| Formula | Symmetry | Case | Theory | Result | measured |
|---|---|---|---|---|---|
| Ti2CaO4 | Cmcm | - | r2SCAN+U | formation energy -3.28 eV per atom | - |
| FeAsSe | P21/c | - | r2SCAN+rVV10 | κ_L along a at 300 K (BTE, r2SCAN) 27.14 W/(m·K); κ_L along b at 300 K (r2SCAN, phonon BTE) 27.08 W/(m·K); lattice thermal conductivity κ_L in the c direction at 300 K from the phonon BTE with the r2SCAN functional 27.87 W/(m·K); phonon MFP at 50% of cumulative κ_L at 300 K from the Boltzmann transport equation with r2SCAN 73.9 nm; κ_L (avg., isotopically pure, 300 K, r2SCAN-BTE) 28.83 W/(m·K); τ_4ph⁻¹/τ_tot⁻¹ for heat-carrying modes (r2SCAN-BTE, T = 300 K) 3.1 % | - |
| InCuY | P-62m | - | r2SCAN+rVV10 | ratio of the second-largest to the largest principal plasma energy 0.45; solar absorptance α_s (flat surface) 43 %; daylight transmittance at a film thickness of 10 nm 25 %; LSPR quality factor −ε′/ε″ (λ = 633 nm) 0.00; reflectance R at λ = 633 nm 51 %; reflectance contrast between polarisations at 633 nm 9 points | - |
| LaAsP4 | P21/m | - | r2SCAN+rVV10 | modulus of rigidity (G) 30 GPa; Young's modulus (Y) 77 GPa | - |
| NbBr2Cl2 | Immm | - | r2SCAN+rVV10 | mean atomic volume 26.7 Å^3/atom | - |
| OsPa2(211) surface | I4/mcm | - | r2SCAN+rVV10 | E_vac − E_F 3.70 eV | - |
| tin disulfide | P21/c | - | HSE06, with r2SCAN's spin-orbit correction | calculated energy gap of the photodiode's absorbing layer 3.07 eV | - |
| Sr3Cu4Zn4 | Immm | - | r2SCAN | clean-limit coherence length (r2SCAN) 1627 nm; r2SCAN London penetration depth λ_L in the clean limit 49 nm; product λ⟨ω²⟩ of EPC constant and mean square phonon frequency 66.6 meV²; Allen-Dynes logarithmic average frequency ω_ln calculated with the r2SCAN functional 9.0 meV | - |
| Ga8Ba8O19 | C2/m | - | HSE06 | calculated bandgap energy 2.52 eV | - |
| NaLu2F7 | R-3m | - | r2SCAN | formation energy -4.07 eV per atom | - |
| rock-salt MgSe | Fm-3m | - | HSE06+D3 | mean atomic volume 19.4 Å^3/atom | - |
| VLiOF3 | P21 | - | r2SCAN+U | modulus of rigidity (G) 31 GPa; Young's modulus (Y) 75 GPa | - |
| MnFe3Al4 | P4/mmm | - | r2SCAN | bulk modulus B_0 130 GPa | - |
| LuAlO3 | Pnma | - | r2SCAN with independent particles and HSE06's gap, at long wavelengths | long-wavelength birefringence in the independent-particle approximation 0.030; index of refraction n(λ → ∞) at the independent-particle level 1.92 | refractive index 1.94 (298 K, Ce-activated) |
| ReTi2B2(211) surface | P4/mbm | - | r2SCAN | surface energy γ 3.47 J m⁻² | - |
| GaPr3Se2 | C2/m | temperature: 300 | r2SCAN | τ_4ph⁻¹/τ_tot⁻¹ for heat-carrying modes (r2SCAN-BTE, T = 300 K) 8.8 %; phonon MFP at 50% of cumulative κ_L at 300 K from the Boltzmann transport equation with r2SCAN 49.5 nm | - |
| PtSe | P42/mmc | (101) surface | r2SCAN | surface energy γ 0.74 J m⁻² | - |
| tetragonal chalcocite (copper(I) sulfide) | - | - | r2SCAN | κ_L along a at 300 K (BTE, r2SCAN) 1.19 W/(m·K); κ_L along b at 300 K (r2SCAN, phonon BTE) 1.19 W/(m·K); lattice thermal conductivity κ_L in the c direction at 300 K from the phonon BTE with the r2SCAN functional 0.89 W/(m·K); phonon MFP at 50% of cumulative κ_L at 300 K from the Boltzmann transport equation with r2SCAN 12.3 nm; κ_L (avg., isotopically pure, 300 K, r2SCAN-BTE) 1.10 W/(m·K); τ_4ph⁻¹/τ_tot⁻¹ for heat-carrying modes (r2SCAN-BTE, T = 300 K) 16.8 % | Cu2S (phase not stated): thermal conductivity 0.00418 W/(cm K), or 0.418 W/(m K) (293.2 K, electrical conductivity 370 S/cm), thermal conductivity 0.00418 W/(cm K) (293.2 K) |
| CrV5(100) surface | Cmmm | - | r2SCAN+rVV10 | E_vac − E_F 4.66 eV | - |
| Ga3Co4Ge | R3 | - | r2SCAN | calculated density 8.82 g/cm^3; energy above the convex hull of competing phases 50 meV/atom; cohesive energy 4.03 eV per atom; density of states at the Fermi energy 0.77 per eV per atom | - |
| ordered Mg0.5Zn0.5Te | I-42d | - | r2SCAN+rVV10 | modulus of rigidity (G) 18 GPa; Young's modulus (Y) 47 GPa | - |
| ordered MgSe0.75S0.25 | P-43m | - | r2SCAN+rVV10 | mean atomic volume 25.0 Å^3/atom | - |
| famatinite Cu3SbS4 | I-42m | - | r2SCAN, from the Fermi surface | direction-averaged plasma frequency 0.98 eV | - |
| Cu2Ba2O3 | C2/m | - | AMSET (on r2SCAN's bands) | electron mobility (μ_e) in the PD 8.1 cm²/(V s); μ_h (photodiode) 0.6 cm²/(V s) | - |